Relaxed structures from a DFT study of Cr on Ga's site at the As core of the perfect 60° dislocation in GaAs (F-43m)

They can include metastable forms and reference structures, such as a clean host or a free molecule. Learned potentials proposed many of the starting structures, and made any amorphous part.

The defect in the dipole's cell (As288CrGa287, net moment 3 μB), relaxed in r2SCAN:
576
Lattice="18.9511 -19.7375 -0.8986 22.6495 19.7375 0.508 0 0 16.0337" pbc="T T T"
As 24.83 -0.435 -0.228
As 23.019 -3.71 0.013
Ga 18.343 -2.88 -0.001
Ga 25.325 -2.873 0.015
Ga 23.183 -6.174 0.141
As 16.105 -3.751 0.087
As 20.627 -16.86 0.208
Ga 23.002 -16.026 0.201
As 23.183 -13.56 0.233
Ga 25.549 -12.77 0.246
As 25.605 -10.278 0.229
Ga 20.929 -9.453 0.221
As 20.876 -6.993 0.163
As 27.959 -6.927 0.207
Ga 16.27 -6.192 0.225
As 30.336 -3.44 0.19
Ga 16.119 -16.033 0.268
As 16.274 -13.579 0.327
Ga 18.578 -12.74 0.265
As 18.623 -10.284 0.266
Ga 27.953 -9.449 0.269
Ga 30.299 -5.999 0.273
Ga 14.069 -9.473 0.387
As 14.012 -7.05 0.392
Ga 11.636 -2.992 0.431
As 11.134 -0.607 0.366
As 11.786 -10.284 0.512
Ga 32.874 -2.741 0.495
Ga 9.476 -6.362 0.621
As 7.163 -7.044 0.725
As 9.469 -3.979 0.748
As 40.418 -0.437 0.663
As 33.501 -0.319 0.742
Ga 35.911 0.445 0.694
As 36.458 2.869 0.839
Ga 5.158 -2.862 0.873
Ga 1.187 0.442 1.046
Ga 32.139 3.973 1.012
Ga 34.445 7.048 0.962
As 5.673 -0.448 1.065
Ga 8.072 0.344 1.053
As 8.731 2.74 1.086
As 29.903 3.114 1.149
As 32.132 6.362 1.062
As 11.322 5.931 1.246
Ga 27.564 7.081 1.24
Ga 29.816 10.286 1.164
Cr 11.258 3.351 1.343
Ga 13.638 6.894 1.333
As 13.657 9.426 1.277
As 27.524 9.5 1.257
Ga 25.329 13.589 1.339
Ga 25.451 3.745 1.413
As 18.414 6.151 1.411
As 25.318 6.19 1.353
Ga 20.717 6.983 1.405
As 20.672 9.444 1.377
Ga 16 10.262 1.351
Ga 22.975 10.282 1.351
As 23.026 12.738 1.38
As 16.061 12.753 1.355
Ga 18.421 13.554 1.397
As 25.493 16.039 1.418
As 14.459 -0.541 1.549
As 16.282 2.835 1.476
As 23.219 2.86 1.506
Ga 18.577 3.686 1.497
As 18.616 16.019 1.458
Ga 20.99 16.863 1.465
Ga 16.691 0.387 1.67
Ga 23.627 0.421 1.733
As 21.372 -0.441 1.753
As 28.28 -0.358 1.774
As 19.524 -3.717 2.026
Ga 21.8 -2.882 1.988
As 26.607 -3.661 2.064
Ga 14.939 -2.929 2.075
Ga 28.95 -2.774 2.122
Ga 30.271 0.907 2.071
Ga 19.527 -16.021 2.222
Ga 22.037 -12.735 2.239
As 22.092 -10.269 2.228
Ga 24.423 -9.456 2.223
As 17.423 -7.012 2.228
As 24.39 -6.98 2.162
Ga 19.702 -6.171 2.159
Ga 26.717 -6.143 2.187
As 17.193 -16.882 2.26
As 19.706 -13.563 2.262
Ga 15.18 -12.725 2.346
As 29.119 -10.334 2.289
Ga 17.484 -9.458 2.276
As 31.475 -6.896 2.308
As 15.199 -10.29 2.375
Ga 12.87 -6.254 2.414
As 12.751 -3.838 2.404
Ga 10.641 -9.515 2.539
Ga 33.852 -6.127 2.454
As 34.011 -3.641 2.506
As 10.615 -7.116 2.598
Ga 36.447 -2.864 2.57
As 36.966 -0.432 2.687
Ga 39.347 0.422 2.677
Ga 6.075 -6.202 2.753
Ga 8.457 -3.081 2.79
Ga 32.572 0.732 2.791
As 6.157 -3.771 2.852
Ga 35.462 3.792 2.864
As 35.539 6.215 2.944
As 2.256 -0.416 3.045
As 33.171 3.088 2.984
As 9.048 -0.712 3.069
Ga 4.632 0.434 3.075
As 5.171 2.861 3.106
Ga 7.613 3.61 3.11
Ga 30.997 7.121 3.089
As 30.966 9.523 3.146
Ga 28.763 3.91 3.17
As 7.754 6.103 3.154
As 28.719 6.317 3.227
Ga 10.143 6.865 3.215
As 12.768 2.712 3.275
As 24.116 9.459 3.348
Ga 12.488 10.307 3.257
Ga 26.396 10.31 3.278
As 26.426 12.746 3.327
Ga 13.19 0.246 3.447
As 26.602 2.915 3.424
As 14.892 6.112 3.359
As 21.889 6.161 3.414
Ga 17.213 6.966 3.401
Ga 24.166 7.01 3.362
As 17.183 9.443 3.364
Ga 19.511 10.264 3.381
As 19.571 12.729 3.399
Ga 21.899 13.565 3.394
Ga 24.426 16.889 3.439
As 19.781 2.858 3.53
Ga 15.051 3.626 3.463
Ga 22.051 3.705 3.497
As 22.092 16.023 3.46
As 17.91 -0.447 3.724
Ga 20.169 0.411 3.717
Ga 27.049 0.498 3.725
As 24.83 -0.435 3.781
As 23.019 -3.71 4.022
Ga 18.342 -2.88 4.009
Ga 25.325 -2.873 4.024
As 16.105 -3.753 4.097
As 20.633 -16.859 4.219
Ga 23.01 -16.025 4.217
As 23.187 -13.559 4.242
As 25.607 -10.28 4.237
Ga 20.928 -9.453 4.23
As 20.876 -6.992 4.172
As 27.96 -6.931 4.214
Ga 16.27 -6.193 4.233
Ga 23.183 -6.174 4.15
As 30.336 -3.44 4.198
Ga 16.119 -16.033 4.278
As 16.274 -13.578 4.336
Ga 25.554 -12.772 4.254
Ga 18.578 -12.739 4.274
As 18.623 -10.283 4.275
Ga 27.955 -9.454 4.277
Ga 30.3 -5.999 4.281
Ga 14.069 -9.474 4.395
As 14.012 -7.051 4.399
Ga 11.647 -2.998 4.428
As 11.147 -0.619 4.376
As 11.786 -10.283 4.52
Ga 32.874 -2.741 4.504
Ga 9.477 -6.357 4.628
As 7.165 -7.042 4.733
As 40.42 -0.436 4.673
Ga 35.911 0.446 4.703
As 9.473 -3.972 4.751
As 33.5 -0.319 4.75
As 36.457 2.869 4.848
Ga 5.168 -2.854 4.882
Ga 32.138 3.974 5.02
Ga 34.444 7.048 4.97
As 5.711 -0.439 5.073
Ga 8.14 0.339 5.059
Ga 1.19 0.442 5.057
As 8.823 2.75 5.117
As 32.131 6.362 5.07
As 29.903 3.114 5.157
Ga 11.384 3.447 5.232
Ga 27.565 7.081 5.249
Ga 29.817 10.288 5.172
As 11.322 5.998 5.252
Ga 13.659 6.916 5.333
As 13.66 9.439 5.284
As 27.525 9.501 5.266
Ga 25.331 13.591 5.348
Ga 25.452 3.745 5.423
As 18.414 6.153 5.42
As 25.318 6.19 5.362
Ga 20.718 6.984 5.414
As 20.673 9.445 5.386
Ga 16.003 10.269 5.358
Ga 22.976 10.283 5.36
As 23.028 12.74 5.388
As 16.063 12.758 5.364
Ga 18.423 13.556 5.406
As 25.501 16.043 5.427
As 16.294 2.831 5.501
As 23.219 2.86 5.517
Ga 18.583 3.688 5.516
As 18.617 16.021 5.467
Ga 20.992 16.864 5.475
As 14.463 -0.548 5.566
Ga 16.693 0.382 5.686
Ga 23.627 0.421 5.743
As 21.372 -0.441 5.762
As 28.279 -0.359 5.782
As 19.524 -3.716 6.036
Ga 21.799 -2.882 5.997
As 26.607 -3.662 6.071
Ga 14.939 -2.932 6.087
Ga 28.95 -2.774 6.13
Ga 30.271 0.907 6.079
Ga 19.529 -16.02 6.231
Ga 22.039 -12.734 6.247
As 22.093 -10.268 6.236
Ga 24.425 -9.457 6.232
As 17.422 -7.011 6.238
As 24.391 -6.98 6.17
Ga 19.701 -6.171 6.168
Ga 26.719 -6.144 6.194
As 17.194 -16.881 6.269
As 19.708 -13.562 6.27
As 29.121 -10.327 6.302
Ga 17.484 -9.457 6.285
As 31.476 -6.892 6.317
Ga 15.18 -12.724 6.354
As 15.199 -10.29 6.384
Ga 12.871 -6.257 6.421
As 12.751 -3.843 6.41
Ga 10.64 -9.514 6.547
Ga 33.853 -6.125 6.463
As 34.012 -3.639 6.515
As 10.613 -7.114 6.606
Ga 36.448 -2.863 6.578
As 36.966 -0.431 6.695
Ga 39.347 0.423 6.686
Ga 6.075 -6.203 6.762
Ga 8.461 -3.088 6.799
Ga 32.572 0.732 6.799
As 6.158 -3.772 6.861
Ga 35.46 3.793 6.871
As 33.17 3.088 6.992
As 35.538 6.215 6.952
As 9.052 -0.721 7.092
As 2.27 -0.414 7.051
Ga 4.651 0.437 7.077
As 5.205 2.864 7.108
Ga 7.661 3.617 7.129
Ga 30.997 7.121 7.098
Ga 28.764 3.909 7.179
As 7.761 6.109 7.165
As 28.719 6.316 7.236
Ga 10.143 6.879 7.238
As 30.966 9.522 7.154
As 12.676 2.704 7.311
Ga 12.489 10.313 7.267
Ga 26.396 10.31 7.286
As 26.426 12.745 7.335
Ga 13.153 0.236 7.439
As 26.603 2.915 7.433
Ga 14.998 3.634 7.44
As 14.884 6.12 7.366
As 21.888 6.161 7.423
Ga 17.211 6.964 7.409
Ga 24.165 7.01 7.371
As 17.181 9.442 7.372
As 24.115 9.459 7.356
Ga 19.51 10.263 7.39
As 19.571 12.729 7.407
Ga 21.9 13.565 7.402
Ga 24.43 16.891 7.447
As 19.783 2.857 7.543
Ga 22.053 3.705 7.509
As 22.095 16.023 7.468
As 17.91 -0.447 7.737
Ga 20.17 0.41 7.727
Ga 27.049 0.498 7.734
As 24.831 -0.436 7.789
As 23.019 -3.71 8.03
Ga 18.342 -2.881 8.019
Ga 25.325 -2.874 8.032
As 16.105 -3.753 8.109
As 20.642 -16.859 8.223
Ga 23.026 -16.027 8.217
As 23.189 -13.56 8.249
As 25.608 -10.279 8.246
Ga 20.928 -9.451 8.238
As 20.876 -6.991 8.18
As 27.96 -6.927 8.224
Ga 16.27 -6.193 8.243
Ga 23.183 -6.174 8.158
As 30.337 -3.439 8.206
Ga 16.115 -16.031 8.284
As 16.273 -13.577 8.344
Ga 25.555 -12.77 8.265
Ga 18.577 -12.737 8.281
As 18.623 -10.281 8.284
Ga 27.955 -9.448 8.287
Ga 30.3 -5.997 8.29
Ga 14.069 -9.474 8.403
As 14.012 -7.052 8.408
Ga 11.645 -3.013 8.436
As 11.139 -0.638 8.397
As 11.785 -10.283 8.528
Ga 32.874 -2.74 8.512
Ga 9.474 -6.363 8.638
As 7.162 -7.045 8.741
As 40.424 -0.436 8.679
Ga 35.909 0.446 8.71
As 9.47 -3.98 8.762
As 33.5 -0.319 8.759
Ga 5.169 -2.854 8.891
As 36.455 2.87 8.855
Ga 32.138 3.973 9.029
Ga 34.444 7.049 8.978
As 5.709 -0.438 9.085
Ga 8.137 0.333 9.079
Ga 1.196 0.443 9.06
As 8.822 2.745 9.149
As 32.131 6.362 9.078
As 29.903 3.114 9.166
Ga 29.815 10.285 9.181
Ga 11.358 3.448 9.286
As 11.318 5.998 9.269
Ga 13.655 6.918 9.347
Ga 27.564 7.08 9.258
As 13.659 9.44 9.294
As 27.524 9.499 9.274
Ga 25.453 3.745 9.432
As 18.409 6.152 9.428
As 25.318 6.19 9.371
Ga 20.715 6.982 9.422
As 20.671 9.444 9.394
Ga 16.003 10.269 9.367
Ga 22.975 10.282 9.368
As 23.028 12.739 9.397
As 16.063 12.758 9.372
Ga 18.423 13.556 9.414
Ga 25.331 13.591 9.356
As 25.502 16.042 9.435
As 16.257 2.834 9.491
As 23.221 2.859 9.526
Ga 18.56 3.686 9.515
As 18.618 16.021 9.475
Ga 20.993 16.865 9.482
As 14.448 -0.539 9.569
Ga 16.679 0.386 9.69
As 21.373 -0.442 9.771
As 28.28 -0.359 9.791
Ga 23.629 0.42 9.751
As 19.524 -3.717 10.045
Ga 21.8 -2.883 10.006
As 26.608 -3.662 10.081
Ga 14.934 -2.925 10.093
Ga 28.95 -2.774 10.139
Ga 30.271 0.907 10.088
Ga 19.524 -16.02 10.23
As 22.092 -10.268 10.243
Ga 24.424 -9.455 10.239
As 17.422 -7.01 10.248
As 24.391 -6.979 10.178
Ga 19.701 -6.171 10.177
Ga 26.719 -6.143 10.204
As 17.19 -16.881 10.272
As 19.707 -13.562 10.276
Ga 22.037 -12.733 10.253
As 29.12 -10.326 10.312
Ga 17.483 -9.456 10.294
As 31.476 -6.892 10.326
Ga 15.179 -12.723 10.363
As 15.198 -10.288 10.394
Ga 12.871 -6.259 10.431
As 12.75 -3.847 10.42
Ga 33.853 -6.125 10.472
As 34.012 -3.639 10.523
Ga 10.64 -9.515 10.556
As 10.614 -7.117 10.615
Ga 36.447 -2.863 10.585
As 36.965 -0.432 10.702
Ga 39.346 0.422 10.69
Ga 6.074 -6.204 10.77
Ga 8.459 -3.09 10.809
Ga 32.572 0.732 10.808
As 6.157 -3.774 10.87
Ga 35.461 3.793 10.88
As 33.171 3.089 11.002
As 35.538 6.216 10.961
As 9.043 -0.723 11.112
As 2.267 -0.414 11.059
Ga 4.646 0.437 11.087
As 5.199 2.864 11.119
Ga 30.997 7.12 11.106
Ga 7.652 3.618 11.152
Ga 28.765 3.909 11.188
As 7.759 6.11 11.177
As 28.719 6.316 11.244
As 30.966 9.521 11.163
Ga 10.14 6.881 11.255
Ga 12.488 10.313 11.278
Ga 26.395 10.309 11.295
As 26.425 12.744 11.344
As 12.669 2.708 11.351
As 26.604 2.914 11.441
As 14.881 6.12 11.378
As 21.887 6.16 11.431
Ga 17.209 6.965 11.419
Ga 24.164 7.009 11.378
As 17.181 9.442 11.381
As 24.114 9.458 11.364
Ga 19.509 10.263 11.398
As 19.571 12.729 11.415
Ga 21.9 13.565 11.411
Ga 13.152 0.241 11.456
As 19.774 2.857 11.543
Ga 14.993 3.635 11.455
Ga 22.047 3.704 11.512
As 22.094 16.023 11.476
Ga 24.43 16.89 11.454
As 17.907 -0.446 11.739
Ga 20.167 0.411 11.733
Ga 27.05 0.498 11.742
As 24.832 -0.435 11.798
As 23.02 -3.711 12.039
Ga 18.339 -2.88 12.026
Ga 25.326 -2.873 12.041
As 16.1 -3.747 12.116
As 20.622 -16.86 12.225
Ga 22.993 -16.023 12.212
Ga 20.928 -9.453 12.247
As 20.876 -6.993 12.189
As 27.959 -6.929 12.233
Ga 23.183 -6.174 12.167
As 30.337 -3.44 12.215
Ga 16.118 -16.033 12.292
As 23.183 -13.558 12.255
Ga 25.551 -12.768 12.274
Ga 18.578 -12.739 12.289
As 18.623 -10.283 12.292
As 25.605 -10.277 12.254
Ga 27.954 -9.451 12.298
Ga 16.268 -6.189 12.252
Ga 30.3 -5.999 12.299
As 16.273 -13.578 12.352
Ga 14.068 -9.471 12.414
As 14.01 -7.048 12.421
Ga 11.644 -3.012 12.444
As 11.136 -0.639 12.407
As 11.785 -10.283 12.537
Ga 32.874 -2.741 12.521
Ga 9.474 -6.365 12.647
As 7.162 -7.046 12.75
As 40.417 -0.436 12.685
Ga 35.911 0.446 12.718
As 9.47 -3.982 12.771
As 33.501 -0.319 12.767
Ga 5.167 -2.855 12.899
As 36.457 2.869 12.864
Ga 32.139 3.974 13.038
Ga 34.445 7.048 12.987
As 5.702 -0.439 13.095
Ga 8.127 0.341 13.093
Ga 1.186 0.441 13.065
As 32.132 6.362 13.087
As 8.806 2.751 13.174
As 29.904 3.114 13.175
Ga 29.815 10.284 13.189
Ga 11.36 3.449 13.342
As 11.315 5.998 13.285
Ga 27.564 7.08 13.266
As 13.658 9.439 13.304
As 27.524 9.499 13.283
Ga 25.451 3.744 13.438
As 18.411 6.152 13.436
As 25.317 6.189 13.378
Ga 13.654 6.916 13.361
Ga 20.716 6.983 13.43
As 20.671 9.444 13.402
Ga 16.002 10.268 13.376
Ga 22.975 10.282 13.376
As 23.027 12.739 13.405
As 16.062 12.757 13.38
Ga 18.422 13.556 13.422
Ga 25.331 13.591 13.365
As 25.5 16.042 13.444
As 16.267 2.834 13.497
As 23.218 2.859 13.531
Ga 18.566 3.688 13.522
As 18.616 16.02 13.483
Ga 20.99 16.864 13.489
As 14.452 -0.532 13.579
Ga 16.687 0.387 13.696
As 21.372 -0.442 13.777
As 28.28 -0.359 13.8
Ga 23.628 0.42 13.758
Ga 21.8 -2.883 14.012
As 19.524 -3.717 14.051
As 26.607 -3.661 14.089
Ga 14.933 -2.92 14.104
Ga 28.95 -2.774 14.147
Ga 30.272 0.907 14.097
Ga 19.526 -16.021 14.243
Ga 24.423 -9.456 14.249
As 24.39 -6.979 14.187
Ga 19.702 -6.172 14.185
Ga 26.718 -6.143 14.212
As 17.192 -16.882 14.283
As 19.706 -13.563 14.286
Ga 22.037 -12.735 14.262
As 22.092 -10.269 14.253
As 29.117 -10.334 14.323
Ga 17.484 -9.457 14.301
As 17.422 -7.011 14.254
As 31.475 -6.896 14.335
Ga 15.18 -12.725 14.371
As 15.199 -10.29 14.401
Ga 12.868 -6.249 14.444
As 12.745 -3.832 14.436
Ga 33.851 -6.127 14.48
As 34.011 -3.641 14.532
Ga 10.641 -9.515 14.565
As 10.614 -7.116 14.624
Ga 36.447 -2.864 14.594
As 36.965 -0.432 14.711
Ga 39.347 0.422 14.7
Ga 6.075 -6.204 14.778
Ga 8.461 -3.09 14.818
Ga 32.573 0.732 14.816
As 6.157 -3.773 14.878
Ga 35.462 3.792 14.889
As 33.172 3.088 15.01
As 35.539 6.215 14.969
As 9.034 -0.717 15.122
As 2.251 -0.416 15.065
Ga 4.624 0.433 15.089
As 5.146 2.862 15.11
Ga 7.569 3.612 15.148
Ga 30.997 7.121 15.115
Ga 28.763 3.909 15.196
As 7.748 6.104 15.182
As 30.966 9.522 15.171
As 28.719 6.316 15.253
Ga 10.138 6.865 15.278
Ga 12.486 10.306 15.288
Ga 26.395 10.31 15.303
As 12.689 2.738 15.419
As 26.602 2.915 15.449
As 14.888 6.119 15.387
As 21.888 6.161 15.439
Ga 17.212 6.965 15.428
Ga 24.165 7.009 15.387
As 17.182 9.442 15.389
As 24.115 9.458 15.373
Ga 19.51 10.263 15.407
As 19.57 12.729 15.424
As 26.426 12.745 15.352
Ga 21.899 13.564 15.419
Ga 13.179 0.271 15.473
As 19.78 2.857 15.549
Ga 15.011 3.634 15.464
Ga 22.05 3.705 15.519
As 22.09 16.022 15.484
Ga 24.424 16.888 15.462
As 17.911 -0.447 15.746
Ga 20.17 0.411 15.74
Ga 27.049 0.498 15.75
